Simulation summary

With HSE06 hybrid DFT, we obtain for a Si dangling bond (backed by three Si, a centre of the Pb family) near the interface of SiO2 on a Si(001) substrate (model #3) (0.9 Å into the Si from interface 1, total charge 0, reaction: Si-H + H′2 → Si-H′ + HH′) (remark: one path at one site in one model; this method missed its lab check) an energy of the initial state relative to the neutral passivated site alone and H2 in the gas of 0.14 eV, an energy of the transition state relative to the neutral passivated site alone and H2 in the gas of 2.74 eV and an energy of the final state relative to the neutral passivated site alone and H2 in the gas of 0.28 eV.